r2SCAN run on Nd3NbO7 [Pnma] finished: B/G = 1.84, longitudinal sound velocity = 5.77 km/s, speed of sound (transverse waves) = 3.24 km/s, average sound speed v_avg = 3.60 km/s, Debye temperature = 439 K, minimum phonon thermal conductivity = 1.1 W/(m K)
r²SCAN+U run on CoMn2O4 [I41/amd] finished: B/G = 2.59, longitudinal sound velocity = 6.80 km/s, speed of sound (transverse waves) = 3.43 km/s, average sound speed v_avg = 3.85 km/s, Debye temperature = 517 K, minimum phonon thermal conductivity = 1.5 W/(m K)
r2SCAN run on cubic Cu1 Mg23 Y6 [#225] (remark: metallic, and in good metals electrons carry most of the heat) finished: B/G = 2.18, longitudinal sound velocity = 5.16 km/s, speed of sound (transverse waves) = 2.76 km/s, average sound speed v_avg = 3.08 km/s, Debye temperature = 316 K, minimum phonon thermal conductivity = 0.71 W/(m K)
r²SCAN+rVV10 run on triclinic C10H20O2Si [#2] finished: B/G = 1.79, longitudinal sound velocity = 4.21 km/s, speed of sound (transverse waves) = 2.38 km/s, average sound speed v_avg = 2.65 km/s, Debye temperature = 398 K, minimum phonon thermal conductivity = 1.3 W/(m K)
r2SCAN run on ThRh3 [Pm-3m] (remark: metallic, and in good metals electrons carry most of the heat) finished: B/G = 2.34, longitudinal sound velocity = 4.71 km/s, speed of sound (transverse waves) = 2.46 km/s, average sound speed v_avg = 2.75 km/s, Debye temperature = 317 K, minimum phonon thermal conductivity = 0.80 W/(m K)
r2SCAN run on Y2NiSi3 [P6/mmm] (remark: metallic, and in good metals electrons carry most of the heat) finished: B/G = 1.38, longitudinal sound velocity = 6.75 km/s, speed of sound (transverse waves) = 4.10 km/s, average sound speed v_avg = 4.53 km/s, Debye temperature = 510 K, minimum phonon thermal conductivity = 1.2 W/(m K)
r²SCAN+rVV10 run on monoclinic C10H16CdN6NiO2 [#15] finished: B/G = 3.17, longitudinal sound velocity = 3.63 km/s, speed of sound (transverse waves) = 1.71 km/s, average sound speed v_avg = 1.93 km/s, Debye temperature = 264 K, minimum phonon thermal conductivity = 0.83 W/(m K)
r2SCAN run on orthorhombic Cu1 Ga1 Ge2 Y2 [#25] (remark: metallic, and in good metals electrons carry most of the heat) finished: B/G = 1.43, longitudinal sound velocity = 5.31 km/s, speed of sound (transverse waves) = 3.20 km/s, average sound speed v_avg = 3.53 km/s, Debye temperature = 388 K, minimum phonon thermal conductivity = 0.89 W/(m K)
r2SCAN run on orthorhombic Al1 Mo2 V1 [#40] (remark: metallic, and in good metals electrons carry most of the heat) finished: B/G = 1.89, longitudinal sound velocity = 6.95 km/s, speed of sound (transverse waves) = 3.87 km/s, average sound speed v_avg = 4.31 km/s, Debye temperature = 525 K, minimum phonon thermal conductivity = 1.4 W/(m K)
r2SCAN run on orthorhombic As1 P4 Sn5 [#71] (remark: metallic, and in good metals electrons carry most of the heat) finished: B/G = 1.67, longitudinal sound velocity = 4.88 km/s, speed of sound (transverse waves) = 2.82 km/s, average sound speed v_avg = 3.13 km/s, Debye temperature = 333 K, minimum phonon thermal conductivity = 0.75 W/(m K)
r2SCAN run on ScMgCu4Ga2 [P4/mmm] (remark: metallic, and in good metals electrons carry most of the heat) finished: B/G = 2.84, longitudinal sound velocity = 4.90 km/s, speed of sound (transverse waves) = 2.40 km/s, average sound speed v_avg = 2.69 km/s, Debye temperature = 331 K, minimum phonon thermal conductivity = 0.92 W/(m K)
r2SCAN run on cubic Ca1 Pd1 Zn4 [#216] (remark: metallic, and in good metals electrons carry most of the heat) finished: B/G = 1.80, longitudinal sound velocity = 4.69 km/s, speed of sound (transverse waves) = 2.65 km/s, average sound speed v_avg = 2.95 km/s, Debye temperature = 349 K, minimum phonon thermal conductivity = 0.88 W/(m K)
r²SCAN+rVV10 run on Cs2Te [Pnma] finished: B/G = 2.03, longitudinal sound velocity = 1.85 km/s, speed of sound (transverse waves) = 1.01 km/s, average sound speed v_avg = 1.13 km/s, Debye temperature = 92 K, minimum phonon thermal conductivity = 0.16 W/(m K)
r²SCAN+U run on SrCaFe(PO4)2 [P-1] finished: B/G = 2.18, longitudinal sound velocity = 5.96 km/s, speed of sound (transverse waves) = 3.18 km/s, average sound speed v_avg = 3.55 km/s, Debye temperature = 453 K, minimum phonon thermal conductivity = 1.3 W/(m K)
r2SCAN run on rhombohedral Al4 Ga2 Zn1 [#166] (remark: metallic, and in good metals electrons carry most of the heat) finished: B/G = 3.76, longitudinal sound velocity = 4.87 km/s, speed of sound (transverse waves) = 2.16 km/s, average sound speed v_avg = 2.44 km/s, Debye temperature = 288 K, minimum phonon thermal conductivity = 0.80 W/(m K)
r²SCAN+rVV10 run on orthorhombic C3H10Cd2N2Se2 [#36] finished: B/G = 3.36, longitudinal sound velocity = 3.25 km/s, speed of sound (transverse waves) = 1.50 km/s, average sound speed v_avg = 1.69 km/s, Debye temperature = 217 K, minimum phonon thermal conductivity = 0.65 W/(m K)
r2SCAN run on Sc6ZrAl [Cmmm] (remark: metallic, and in good metals electrons carry most of the heat) finished: B/G = 2.40, longitudinal sound velocity = 5.29 km/s, speed of sound (transverse waves) = 2.73 km/s, average sound speed v_avg = 3.06 km/s, Debye temperature = 319 K, minimum phonon thermal conductivity = 0.73 W/(m K)
r2SCAN run on monoclinic Ni1 Si2 Sr2 [#12] (remark: metallic, and in good metals electrons carry most of the heat) finished: B/G = 2.34, longitudinal sound velocity = 4.23 km/s, speed of sound (transverse waves) = 2.21 km/s, average sound speed v_avg = 2.47 km/s, Debye temperature = 258 K, minimum phonon thermal conductivity = 0.59 W/(m K)
r2SCAN run on orthorhombic Sb2 Si2 Tm5 [#64] (remark: metallic, and in good metals electrons carry most of the heat) finished: B/G = 1.59, longitudinal sound velocity = 3.85 km/s, speed of sound (transverse waves) = 2.25 km/s, average sound speed v_avg = 2.49 km/s, Debye temperature = 255 K, minimum phonon thermal conductivity = 0.55 W/(m K)
r2SCAN run on Cu2HfTe2S [C2/m] finished: B/G = 1.99, longitudinal sound velocity = 3.44 km/s, speed of sound (transverse waves) = 1.89 km/s, average sound speed v_avg = 2.10 km/s, Debye temperature = 219 K, minimum phonon thermal conductivity = 0.49 W/(m K)
r2SCAN run on orthorhombic Sc4 Se2 Si1 [#63] (remark: metallic, and in good metals electrons carry most of the heat) finished: B/G = 2.09, longitudinal sound velocity = 5.76 km/s, speed of sound (transverse waves) = 3.11 km/s, average sound speed v_avg = 3.48 km/s, Debye temperature = 375 K, minimum phonon thermal conductivity = 0.87 W/(m K)
r2SCAN run on cubic Ag3 Cu1 Se2 [#214] finished: B/G = 3.74, longitudinal sound velocity = 3.01 km/s, speed of sound (transverse waves) = 1.34 km/s, average sound speed v_avg = 1.51 km/s, Debye temperature = 164 K, minimum phonon thermal conductivity = 0.42 W/(m K)
r2SCAN run on tetragonal Au4 Ca1 Hf1 [#123] (remark: metallic, and in good metals electrons carry most of the heat) finished: B/G = 2.78, longitudinal sound velocity = 3.43 km/s, speed of sound (transverse waves) = 1.69 km/s, average sound speed v_avg = 1.90 km/s, Debye temperature = 210 K, minimum phonon thermal conductivity = 0.52 W/(m K)
r2SCAN run on rhombohedral Rh3 Sc1 Si7 [#167] (remark: metallic, and in good metals electrons carry most of the heat) finished: B/G = 1.64, longitudinal sound velocity = 7.41 km/s, speed of sound (transverse waves) = 4.29 km/s, average sound speed v_avg = 4.77 km/s, Debye temperature = 581 K, minimum phonon thermal conductivity = 1.5 W/(m K)